First-principles data

| Compound | Case | Functional | Remark | Work function shift ΔΦ on coating [eV] |
|---|---|---|---|---|
| bare Ru(0001) | ordered monolayer of the carboxylic acid C12H25NO2 (R-COOH → RCOO* + ½ H2, R = 11-aminoundecyl), 3.97 molecules per nm², 1 per cell | optB88-vdW on rev-vdW-DF2 geometries | this kind of calculation missed its lab check; such changes were mostly too negative; noisy by about 0.05 eV | -2.53 |